DFT results

r²SCAN predicts that La2Au3ZnAl4 (No. 115) has an electrons per atom (filled shells, Zn 3d) of 9.9, a band centre from the Fermi level (filled shells, Zn 3d) of -7.46 eV, an electrons per atom (filled shells, Al 3p) of 2.4 and a band centre from the Fermi level (filled shells, Al 3p) of -2.83 eV.
r²SCAN gives La3Y2Rh2 (C2/m) an electrons per atom (filled shells, Rh 4d) of 8.3 and a band centre from the Fermi level (filled shells, Rh 4d) of -2.68 eV.
r²SCAN predicts that Ba2Pd3Ga4Sn (No. 115) has an electrons per atom (filled shells, Ba 5p) of 5.9, a band centre from the Fermi level (filled shells, Ba 5p) of -13.43 eV, an electrons per atom (filled shells, Pd 4d) of 9.4, a band centre from the Fermi level (filled shells, Pd 4d) of -3.09 eV, an electrons per atom (filled shells, Ga 4s) of 1.4 and a band centre from the Fermi level (filled shells, Ga 4s) of -6.11 eV.
r²SCAN gives Mn3Zn10 (No. 42) an electrons per atom (filled shells, Mn 3d) of 5.8, a band centre from the Fermi level (filled shells, Mn 3d) of -3.10 eV, an electrons per atom (filled shells, Zn 3d) of 10 and a band centre from the Fermi level (filled shells, Zn 3d) of -7.83 eV.
r2SCAN+rVV10 predicts that Ca(H2SO4)2(HSO4)2 (No. 2) has an electrons per atom (filled shells, H 1s) of 0.4, a band centre from the valence band top (filled shells, H 1s) of -8.23 eV, an electrons per atom (filled shells, S 3p) of 1.3, a band centre from the valence band top (filled shells, S 3p) of -6.21 eV, an electrons per atom (filled shells, O 2p) of 4.9 and a band centre from the valence band top (filled shells, O 2p) of -2.87 eV.
r2SCAN+rVV10 predicts that C18H12N6NiS4 (No. 2) has an electrons per atom (filled shells, H 1s) of 0.6, a band centre from the valence band top (filled shells, H 1s) of -7.62 eV, an electrons per atom (filled shells, S 3p) of 4.3 and a band centre from the valence band top (filled shells, S 3p) of -3.57 eV.
r²SCAN predicts that BZBP (No. 31) has an electrons per atom (filled shells, P 3p) of 1.1, a band centre from the valence band top (filled shells, P 3p) of -4.57 eV, an electrons per atom (filled shells, O 2p) of 5.1 and a band centre from the valence band top (filled shells, O 2p) of -2.74 eV.
r2SCAN+U gives AcNiTcO6 (No. 149) an electrons per atom (filled shells, Ni 3d) of 8.2, a band centre from the valence band top (filled shells, Ni 3d) of -2.63 eV, an electrons per atom (filled shells, Ac 6d) of 0.9, a band centre from the valence band top (filled shells, Ac 6d) of -3.65 eV, an electrons per atom (filled shells, Ac 5f) of 0.4 and a band centre from the valence band top (filled shells, Ac 5f) of -2.95 eV.
r²SCAN predicts that Hg(HF2)2 (No. 70) has an electrons per atom (filled shells, Hg 5d) of 9.9, a band centre from the valence band top (filled shells, Hg 5d) of -2.79 eV, an electrons per atom (filled shells, H 1s) of 0.3, a band centre from the valence band top (filled shells, H 1s) of -5.85 eV, an electrons per atom (filled shells, F 2p) of 5.7 and a band centre from the valence band top (filled shells, F 2p) of -2.04 eV.
r²SCAN predicts that LaYRu2Si4 (Pm) has an electrons per atom (filled shells, Ru 4d) of 7.5, a band centre from the Fermi level (filled shells, Ru 4d) of -2.79 eV, an electrons per atom (filled shells, Si 3p) of 2.7 and a band centre from the Fermi level (filled shells, Si 3p) of -3.60 eV.
r2SCAN+rVV10 predicts that BaIn2Te2S2 (Cccm) has an electrons per atom (filled shells, Ba 5p) of 6.0, a band centre from the valence band top (filled shells, Ba 5p) of -12.51 eV, an electrons per atom (filled shells, In 5s) of 1.0, a band centre from the valence band top (filled shells, In 5s) of -5.53 eV, an electrons per atom (filled shells, In 5p) of 1.6 and an electrons per atom (filled shells, Te 5s) of 1.7.
r²SCAN predicts that NiRh2Ir9 (P4/mmm) has an electrons per atom (filled shells, Ni 3d) of 8.7, a band centre from the Fermi level (filled shells, Ni 3d) of -2.40 eV, an electrons per atom (filled shells, Rh 4d) of 8.1, a band centre from the Fermi level (filled shells, Rh 4d) of -3.65 eV, an electrons per atom (filled shells, Ir 5d) of 7.8 and a band centre from the Fermi level (filled shells, Ir 5d) of -3.78 eV.
r²SCAN predicts that NiRhPd (No. 25) has an electrons per atom (filled shells, Ni 3d) of 8.7, a band centre from the Fermi level (filled shells, Ni 3d) of -2.17 eV, an electrons per atom (filled shells, Rh 4d) of 8.2, a band centre from the Fermi level (filled shells, Rh 4d) of -2.93 eV, an electrons per atom (filled shells, Pd 4d) of 9.3 and a band centre from the Fermi level (filled shells, Pd 4d) of -3.05 eV.
r²SCAN gives KAuS5 (No. 72) an electrons per atom (filled shells, K 3p) of 6.0, a band centre from the valence band top (filled shells, K 3p) of -13.24 eV, an electrons per atom (filled shells, Au 5d) of 9.6, a band centre from the valence band top (filled shells, Au 5d) of -2.84 eV, an electrons per atom (filled shells, S 3p) of 4.3 and a band centre from the valence band top (filled shells, S 3p) of -3.34 eV.
r²SCAN gives NaGeSbO5 (No. 33) an electrons per atom (filled shells, Ge 4s) of 0.5, a band centre from the valence band top (filled shells, Ge 4s) of -7.01 eV, an electrons per atom (filled shells, Ge 4p) of 1.0, a band centre from the valence band top (filled shells, Ge 4p) of -3.78 eV, an electrons per atom (filled shells, Sb 5s) of 0.7 and a band centre from the valence band top (filled shells, Sb 5s) of -7.95 eV.
r²SCAN gives VRhPtZn (No. 99) an electrons per atom (filled shells, V 3d) of 3.8, a band centre from the Fermi level (filled shells, V 3d) of -2.35 eV, an electrons per atom (filled shells, Rh 4d) of 8.4, a band centre from the Fermi level (filled shells, Rh 4d) of -2.98 eV, an electrons per atom (filled shells, Pt 5d) of 9.1 and a band centre from the Fermi level (filled shells, Pt 5d) of -3.96 eV.